Computed values

At the DFT-r2SCAN level, an O atom (bonded to 2 In and 1 Ga at 1.84 to 2.20 Å) in amorphous InGaZnO4 (a-InGaZnO4) (defect-free, melt-quenched sample 5) (remark: such values missed their lab check; a learned potential made the glass) shows a ¹⁷O C_Q of 4.25 MHz and a quadrupolar asymmetry of 0.88.